SevenNet-0 (machine-learned potential) predicts that Au2CuSn (space group R3m) (remark: without LO-TO splitting) has a highest optical phonon frequency at Γ of 171 cm⁻¹.